Simulation summary

According to OFR2, Fr2LuAgI5Br (space group I4mm) has a volume per atom of 40.1 Å3/atom.